DFT results

| Compound | Space group | System | Functional | Energy of cleavage [J/m²] |
|---|---|---|---|---|
| yttrium(III) selenide | R-3m, rhombohedral | 2D slab, 1-layer | PBE+D3(BJ) | 0.33 |
| Ta2Nb2SSe7 | Cm, monoclinic | 2D slab, 2-layer slab | PBE+D3(BJ) | 0.58 |
| InTaS2Se2 | Pm, monoclinic | 2D slab, 3-layer slab | PBE+D3(BJ) | 0.40 |
| TaSnSe4 | P2/m, monoclinic | 2D slab, 1-layer | PBE+D3(BJ) | 0.44 |
| Mo2S3Se | C2/m, monoclinic | 2D slab, 1-layer | DFT (LDA) | 0.32 |
| Ge2SSe | P21/m, monoclinic | 2D slab, 2-layer slab | rev-vdW-DF2 | 0.48 |
| PtTe | R-3m, rhombohedral | 2D slab, 3-layer slab | DFT (LDA) | 0.67 |
| TiSnS4 | C2/m, monoclinic | 2D slab, 2-layer slab | PBE+D3(BJ) | 0.41 |